| Formula | Case | Theory | Remark | Result |
|---|---|---|---|---|
| the reaction HCHO* → HCO* + H* on Rh(111) precovered with 6.0 Cl per nm² | 1.01 nm² cell | harmonic transition-state theory on RPBE//rev-vdW-DF2 | - | log₁₀ of the forward rate constant k_f (s⁻¹) at 200 °C 9.2; log₁₀ of the forward rate constant k_f (s⁻¹) at 300 °C 9.7; log₁₀ of the forward rate constant k_f (s⁻¹) at 400 °C 10.0; log10 of the reverse rate constant in s⁻¹ at 300 °C, per site at unit coverages 7.7 |
| reaction N2H4* → 2 NH2* on Ru(0001) precovered with 1.3 cod per nm² | 1.59 nm² cell, cod: 1,5-cyclooctadiene | harmonic transition-state theory on rev-vdW-DF2 | this method missed its lab check on clean surfaces' barriers | log₁₀ of the forward rate constant k_f (s⁻¹) at 200 °C 11.1; log₁₀ of the forward rate constant k_f (s⁻¹) at 300 °C 11.5; log₁₀ of the forward rate constant k_f (s⁻¹) at 400 °C 11.8; log10 of the reverse rate constant in s⁻¹ at 300 °C, per site at unit coverages -4.7 |
| cleavage of H from cyclo[CCCH2CHCHCHCHCH2]*, yielding cyclo[CCCH2CHCHCHCHCH]* and H*, on the (101) facet of Al/Cu-terminated θ-CuAl2 | - | harmonic transition-state theory on optB88-vdW//rev-vdW-DF2 | the same calculation in rev-vdW-DF2 missed its lab check on barriers | log₁₀ of the forward rate constant k_f (s⁻¹) at 200 °C 3.1; log₁₀ of the forward rate constant k_f (s⁻¹) at 300 °C 5.0; log₁₀ of the forward rate constant k_f (s⁻¹) at 400 °C 6.4; log10 of the reverse rate constant in s⁻¹ at 300 °C, per site at unit coverages 1.7 |
| the reaction HCOOH* → HCO* + OH* on Mo(321) precovered with 1.2 PhEt per nm² | 1.67 nm² cell, PhEt: ethylbenzene | harmonic transition-state theory on rev-vdW-DF2 | this method missed its lab check on clean surfaces' barriers | log₁₀ of the forward rate constant k_f (s⁻¹) at 200 °C 10.6; log₁₀ of the forward rate constant k_f (s⁻¹) at 300 °C 11.0; log₁₀ of the forward rate constant k_f (s⁻¹) at 400 °C 11.3; log10 of the reverse rate constant in s⁻¹ at 300 °C, per site at unit coverages -4.8 |
| dissociation of adsorbed SiFI into adsorbed SiF and I on the Si/Ti-terminated Ti5Si3(0001) surface | - | harmonic transition-state theory on optB88-vdW//rev-vdW-DF2 | the same calculation in rev-vdW-DF2 missed its lab check on barriers; the program warned about an electronic state; the barrier may be far too high, as the top wasn't joined to the reactant; no saddle, as the path falls straight to the products | log₁₀ of the forward rate constant k_f (s⁻¹) at 200 °C 5.5; log₁₀ of the forward rate constant k_f (s⁻¹) at 300 °C 6.7; log₁₀ of the forward rate constant k_f (s⁻¹) at 400 °C 7.6; log10 of the reverse rate constant in s⁻¹ at 300 °C, per site at unit coverages -1.0 |
| CHCCCHO* dissociation to CHCCCO* + H* at the (100) surface of iridium | - | harmonic transition-state theory on optB88-vdW//rev-vdW-DF2 | the same calculation in rev-vdW-DF2 missed its lab check on barriers | log₁₀ of the forward rate constant k_f (s⁻¹) at 200 °C 8.1; log₁₀ of the forward rate constant k_f (s⁻¹) at 300 °C 9.1; log₁₀ of the forward rate constant k_f (s⁻¹) at 400 °C 9.8; log10 of the reverse rate constant in s⁻¹ at 300 °C, per site at unit coverages 5.9 |
| reaction ZrCp2Cl2* + Al(N(CH3)2)2* → ZrCp2Cl* + Al(N(CH3)2)2Cl* on Al-terminated D023-ZrAl3(110) | - | harmonic transition-state theory on RPBE//rev-vdW-DF2 | - | 200 °C forward rate constant per site at unit coverages, log10(k/s⁻¹) -1.0; 300 °C forward rate constant per site at unit coverages, log10(k/s⁻¹) 1.2; 400 °C forward rate constant per site at unit coverages, log10(k/s⁻¹) 2.7; log10 of the reverse rate constant in s⁻¹ at 300 °C, per site at unit coverages 0.4 |
| reaction Al(N(CH3)2)3* → Al(N(CH3)2)2* + N(CH3)2* on Al/Ni-terminated NiAl(110) precovered with 12.2 Al per nm² | A = 1.64 nm² | harmonic transition-state theory on optB88-vdW//rev-vdW-DF2 | the same calculation in rev-vdW-DF2 missed its lab check on clean surfaces' barriers; may be too fast, as any rise to the separated fragments isn't counted | log₁₀ of the forward rate constant k_f (s⁻¹) at 200 °C 5.1; log₁₀ of the forward rate constant k_f (s⁻¹) at 300 °C 6.4; log₁₀ of the forward rate constant k_f (s⁻¹) at 400 °C 7.2; log10 of the probability of reaction per surface impingement from the gas at 300 °C 0.0 |
| the reaction SiH3N(CH3)2* → SiH2N(CH3)2* + H* on Ni/Si-terminated NiSi(111) precovered with 8.6 CO per nm² | 1.16 nm² cell | harmonic transition-state theory on rev-vdW-DF2 | this method missed its lab check on clean surfaces' barriers; the surface itself rearranges; the barrier may be too high, as the path starts above the reactants' lowest state; the layer rearranges into a higher form than its reference, and a lower one may exist; may be too fast, as any rise to the separated fragments isn't counted | log₁₀ of the forward rate constant k_f (s⁻¹) at 200 °C 2.7; log₁₀ of the forward rate constant k_f (s⁻¹) at 300 °C 4.2; log₁₀ of the forward rate constant k_f (s⁻¹) at 400 °C 5.3 |
| the reaction Al(iPr-amd)I* → Al(iPr-amd)* + I* on Al/Cu-terminated η2-CuAl(001) (axes b < c < a) | iPr-amd: N,N'-diisopropylacetamidinate | harmonic transition-state theory on optB88-vdW//rev-vdW-DF2 | the same calculation in rev-vdW-DF2 missed its lab check on barriers | log₁₀ of the forward rate constant k_f (s⁻¹) at 200 °C 8.0; log₁₀ of the forward rate constant k_f (s⁻¹) at 300 °C 8.9; log₁₀ of the forward rate constant k_f (s⁻¹) at 400 °C 9.4; log10 of the reverse rate constant in s⁻¹ at 300 °C, per site at unit coverages 11.6 |
| Cl transfer to the surface (Si2Cl6* → SiCl2SiCl3* + Cl*) on the Si-terminated CoSi2(111) slab with a preadsorbed Co layer of 5.4 atoms nm⁻² | A = 1.12 nm² | harmonic transition-state theory on r²SCAN+rVV10//rev-vdW-DF2 | the same calculation in rev-vdW-DF2 missed its lab check on clean surfaces' barriers; may include the slab's own magnetism; the saddle is mainly another motion than the bond's breaking; may be too fast, as any rise to the separated fragments isn't counted | log₁₀ of the forward rate constant k_f (s⁻¹) at 200 °C 11.5; log₁₀ of the forward rate constant k_f (s⁻¹) at 300 °C 11.6; log₁₀ of the forward rate constant k_f (s⁻¹) at 400 °C 11.7; log10 of the probability of reaction per surface impingement from the gas at 300 °C 0.0 |